When a short-circuited thin-film capacitor of (001)-oriented P4mm BaTiO₃ contacted by the SrO planes of two SrRuO₃(001) electrodes (tFE = 17 cation layers, TiO₂-terminated, cubic perovskite SrRuO₃ strained to the FE lattice, sharp interfaces, single domain) is calculated with spin-polarized r2SCAN+rVV10 on geometries relaxed without spin (remark: the same calculation in r2SCAN+rVV10 missed its lab check; includes any change in the interface's bonding), the change in electron barrier height on polarisation reversal (pointing away from the electrode minus towards it) is 0.72 eV.

We ran TASK on r2SCAN+rVV10 geometries on a wurtzite-phase Al₀.₆₇Sc₀.₃₃N(0001) layer between two platinum (111) contacts held at the same potential (8 cation planes thick, ordered alloy with zigzag chains of the rarer cation, fcc Pt strained to fit the film, abrupt single-domain model, with Si in place of all the outermost cations at its top interface, at the bottom electrode) (remark: the same calculation in r2SCAN+rVV10 missed its lab check; an electrode reconstructed; includes any change in the interface's bonding) and found that its change in electron barrier height on polarisation reversal (pointing away from the electrode minus towards it) is -0.43 eV.

We ran PBEsol with a finer k-mesh on r2SCAN+rVV10 geometries on a wurtzite-type AlN(0001) capacitor with V-terminated VN(111) electrodes at zero bias (single-domain film of 8 cation layers, sharp interfaces, rocksalt VN electrodes strained to the film lattice) (remark: the same calculation in r2SCAN+rVV10 missed its lab check; the electrode is strained by up to 5.6%; an electrode reconstructed; includes any change in the interface's bonding) and found that its change in electron barrier height on polarisation reversal (pointing away from the electrode minus towards it) is -1.22 eV.

We ran PBEsol on r2SCAN+rVV10 geometries on a shorted capacitor of polar (Pca21) HfO2 (001) between Nb(110) electrodes (8 cation planes thick, bcc Nb strained to fit the film, abrupt single-domain model, polarization counted from cubic fluorite) (remark: the same calculation in r2SCAN+rVV10 missed its lab check; includes any change in the interface's bonding) and found that its change in electron barrier height on polarisation reversal (pointing away from the electrode minus towards it) is -0.22 eV.